Q: What does RPBE//r2SCAN+rVV10 give for the reaction NH3(g) + H* → NH2* + H2(g) (exchange with a surface group; the two bonds swap partners) at a surface Si atom on H-covered 3C-SiC(001) 2×1 surface (1.52 nm² surface cell) (remark: not checked against measurements)?
A: The adsorption energy before reaction (negative if bound) is 0.09 eV, the energy change on going from the separated reactants to the separated products is -0.02 eV, the product-complex energy relative to the separated reactants (products adsorbed, not yet desorbed) is 0.00 eV and the ΔE$_{des}$ of the gaseous product is -0.02 eV.